- SrLaMnSbO6 [Pc]: r2SCAN+U electrons per atom (filled shells, La 5d) 1.2, band centre from the valence band top (filled shells, La 5d) -3.75 eV, electrons per atom (filled shells, La 4f) 0.2, band centre from the valence band top (filled shells, La 4f) -2.90 eV, electrons per atom (filled shells, Mn 3d) 5.2, band centre from the valence band top (filled shells, Mn 3d) -2.38 eV
- LiEu2RuO6 [P21/c]: r²SCAN electrons per atom (filled shells, Eu 5d) 1.1, band centre from the valence band top (filled shells, Eu 5d) -3.37 eV, electrons per atom (filled shells, Eu 4f) 6.2, band centre from the valence band top (filled shells, Eu 4f) -1.20 eV, electrons per atom (filled shells, Ru 4d) 5.5, band centre from the valence band top (filled shells, Ru 4d) -4.29 eV
- La5YTe6 [C2/m]: r2SCAN+rVV10 electrons per atom (filled shells, Te 5p) 4.4, band centre from the Fermi level (filled shells, Te 5p) -4.12 eV
- Cs2KSnF8 [P2/m]: r²SCAN electrons per atom (filled shells, Cs 5p) 5.9, band centre from the valence band top (filled shells, Cs 5p) -4.37 eV, electrons per atom (filled shells, K 3p) 6.0, band centre from the valence band top (filled shells, K 3p) -9.76 eV, electrons per atom (filled shells, Sn 5s) 0.5, band centre from the valence band top (filled shells, Sn 5s) -5.01 eV
- Y3IrSn3 [C2/m]: r²SCAN electrons per atom (filled shells, Sn 5p) 2.9, band centre from the Fermi level (filled shells, Sn 5p) -2.73 eV
- Ba2RhGa2 [C2/m]: r²SCAN electrons per atom (filled shells, Ga 4p) 2.5, band centre from the Fermi level (filled shells, Ga 4p) -1.83 eV
- BaSr3Al8 [P3m1]: r²SCAN electrons per atom (filled shells, Ba 5p) 5.9, band centre from the Fermi level (filled shells, Ba 5p) -13.54 eV, electrons per atom (filled shells, Al 3p) 2.5, band centre from the Fermi level (filled shells, Al 3p) -2.46 eV
- ZnCoTi(PO4)3 [R3c]: r2SCAN+U electrons per atom (filled shells, Zn 3d) 10, band centre from the valence band top (filled shells, Zn 3d) -4.39 eV, electrons per atom (filled shells, Co 3d) 6.7, band centre from the valence band top (filled shells, Co 3d) -4.62 eV, electrons per atom (filled shells, Ti 3d) 1.9, band centre from the valence band top (filled shells, Ti 3d) -4.13 eV
- Ti2Ir5ZnB2 [P4/mbm]: r²SCAN electrons per atom (filled shells, B 2p) 2.7, band centre from the Fermi level (filled shells, B 2p) -5.98 eV
- SnV5(PO4)6 [P1]: r2SCAN+U electrons per atom (filled shells, P 3p) 1.0, band centre from the Fermi level (filled shells, P 3p) -7.14 eV, electrons per atom (filled shells, O 2p) 5.0, band centre from the Fermi level (filled shells, O 2p) -4.93 eV
- SrHg2 [P6/mmm]: r²SCAN electrons per atom (filled shells, Hg 5d) 10, band centre from the Fermi level (filled shells, Hg 5d) -7.57 eV
- Y5Rh4Cu [P4/mmm]: r²SCAN electrons per atom (filled shells, Y 4d) 2.0, band centre from the Fermi level (filled shells, Y 4d) -2.42 eV, electrons per atom (filled shells, Rh 4d) 8.4, band centre from the Fermi level (filled shells, Rh 4d) -2.47 eV, electrons per atom (filled shells, Cu 3d) 9.7, band centre from the Fermi level (filled shells, Cu 3d) -3.07 eV
- Ba2MnPt3Sb4 [P-4m2]: r2SCAN+rVV10 electrons per atom (filled shells, Ba 5p) 6.0, band centre from the Fermi level (filled shells, Ba 5p) -13.50 eV, electrons per atom (filled shells, Mn 3d) 5.5, band centre from the Fermi level (filled shells, Mn 3d) -3.47 eV, electrons per atom (filled shells, Pt 5d) 9.2, band centre from the Fermi level (filled shells, Pt 5d) -3.40 eV
- Ba2BiIr3O12 [C2/m]: r²SCAN electrons per atom (filled shells, Ba 5p) 5.9, band centre from the Fermi level (filled shells, Ba 5p) -11.76 eV, electrons per atom (filled shells, Bi 6s) 1.6, band centre from the Fermi level (filled shells, Bi 6s) -9.08 eV, electrons per atom (filled shells, Bi 6p) 1.2, band centre from the Fermi level (filled shells, Bi 6p) -4.33 eV
- YAgSb2 [P4/nmm]: r²SCAN electrons per atom (filled shells, Sb 5p) 3.7, band centre from the Fermi level (filled shells, Sb 5p) -2.83 eV
- YbPdIn2 [Cmcm]: r²SCAN electrons per atom (filled shells, In 5s) 1.0, band centre from the Fermi level (filled shells, In 5s) -5.99 eV, electrons per atom (filled shells, In 5p) 2.1, band centre from the Fermi level (filled shells, In 5p) -2.83 eV
- CoSeO3·H2O [P21/c]: r2SCAN+U+rVV10 electrons per atom (filled shells, Co 3d) 7.2, band centre from the valence band top (filled shells, Co 3d) -2.38 eV, electrons per atom (filled shells, H 1s) 0.4, band centre from the valence band top (filled shells, H 1s) -7.80 eV, electrons per atom (filled shells, Se 4p) 2.1, band centre from the valence band top (filled shells, Se 4p) -5.25 eV
- Na2In2SnSe6 [C2/m]: r2SCAN+rVV10 electrons per atom (filled shells, In 5s) 1.0, band centre from the valence band top (filled shells, In 5s) -5.48 eV, electrons per atom (filled shells, In 5p) 1.6, electrons per atom (filled shells, Sn 5s) 1.2, band centre from the valence band top (filled shells, Sn 5s) -7.31 eV, electrons per atom (filled shells, Sn 5p) 2.0
- YPdPt2Ge2 [P-3m1]: r²SCAN electrons per atom (filled shells, Ge 4s) 1.4, band centre from the Fermi level (filled shells, Ge 4s) -9.65 eV, electrons per atom (filled shells, Ge 4p) 2.9, band centre from the Fermi level (filled shells, Ge 4p) -4.24 eV
- C6H2ClN3O6 [P21/c]: r2SCAN+rVV10 electrons per atom (filled shells, N 2p) 1.9, band centre from the valence band top (filled shells, N 2p) -7.09 eV, electrons per atom (filled shells, Cl 3p) 5.0, band centre from the valence band top (filled shells, Cl 3p) -2.53 eV
- Ba3Pd4Ge2 [C2/m]: r²SCAN electrons per atom (filled shells, Ge 4p) 3.3, band centre from the Fermi level (filled shells, Ge 4p) -2.56 eV
- BaBi2O6 [P-31m]: r²SCAN electrons per atom (filled shells, Ba 5p) 6.0, band centre from the valence band top (filled shells, Ba 5p) -9.69 eV, electrons per atom (filled shells, Bi 6s) 1.0, band centre from the valence band top (filled shells, Bi 6s) -8.11 eV, electrons per atom (filled shells, Bi 6p) 1.1, band centre from the valence band top (filled shells, Bi 6p) -3.24 eV
- CrAm2TaO6 [C2/m]: r2SCAN+U electrons per atom (filled shells, Cr 3d) 4.1, band centre from the Fermi level (filled shells, Cr 3d) -4.69 eV, electrons per atom (filled shells, Am 6d) 0.9, band centre from the Fermi level (filled shells, Am 6d) -6.23 eV, electrons per atom (filled shells, Am 5f) 6.8, band centre from the Fermi level (filled shells, Am 5f) -0.36 eV
- Sc3PdGaAl2Ge2 [Amm2]: r²SCAN electrons per atom (filled shells, Ge 4p) 3.2, band centre from the Fermi level (filled shells, Ge 4p) -3.54 eV
- Y2CuGe2 [C2/m]: r²SCAN electrons per atom (filled shells, Ge 4p) 3.1, band centre from the Fermi level (filled shells, Ge 4p) -2.92 eV
- BaYAgTe3 [C2/m]: r2SCAN+rVV10 electrons per atom (filled shells, Ag 4d) 9.9, band centre from the valence band top (filled shells, Ag 4d) -3.86 eV, electrons per atom (filled shells, Ba 5p) 6.0, band centre from the valence band top (filled shells, Ba 5p) -13.22 eV, electrons per atom (filled shells, Y 4d) 1.8, electrons per atom (filled shells, Te 5s) 1.8
- Y2Ni4GeSb3 [P-4m2]: r²SCAN electrons per atom (filled shells, Ge 4p) 3.0, band centre from the Fermi level (filled shells, Ge 4p) -3.86 eV, electrons per atom (filled shells, Sb 5s) 1.5, band centre from the Fermi level (filled shells, Sb 5s) -10.49 eV, electrons per atom (filled shells, Sb 5p) 3.7, band centre from the Fermi level (filled shells, Sb 5p) -4.15 eV
- Ca2Ir2ZnIn3 [Cm]: r²SCAN electrons per atom (filled shells, Ir 5d) 8.4, band centre from the Fermi level (filled shells, Ir 5d) -2.17 eV, electrons per atom (filled shells, Zn 3d) 10, band centre from the Fermi level (filled shells, Zn 3d) -7.07 eV, electrons per atom (filled shells, In 5s) 1.3, band centre from the Fermi level (filled shells, In 5s) -5.79 eV
- Cs2NaAsS4 [C2/m]: r2SCAN+rVV10 electrons per atom (filled shells, Cs 5p) 6.0, band centre from the valence band top (filled shells, Cs 5p) -7.46 eV, electrons per atom (filled shells, As 4s) 1.4, band centre from the valence band top (filled shells, As 4s) -12.67 eV, electrons per atom (filled shells, As 4p) 2.7, electrons per atom (filled shells, S 3p) 4.9
- CaMg14CrO16 [Pmmm]: r2SCAN+U electrons per atom (filled shells, Cr 3d) 4.5, band centre from the valence band top (filled shells, Cr 3d) -3.03 eV, electrons per atom (filled shells, O 2p) 5.5, band centre from the valence band top (filled shells, O 2p) -5.98 eV
- MgNbIr2 [P4/mmm]: r²SCAN electrons per atom (filled shells, Nb 4d) 4.1, band centre from the Fermi level (filled shells, Nb 4d) -3.37 eV, electrons per atom (filled shells, Ir 5d) 8.1, band centre from the Fermi level (filled shells, Ir 5d) -3.06 eV
- ScGaAl [P-6m2]: r²SCAN electrons per atom (filled shells, Sc 3d) 2.0, band centre from the Fermi level (filled shells, Sc 3d) -1.87 eV, electrons per atom (filled shells, Ga 4s) 1.0, band centre from the Fermi level (filled shells, Ga 4s) -7.41 eV, electrons per atom (filled shells, Ga 4p) 2.4, band centre from the Fermi level (filled shells, Ga 4p) -3.36 eV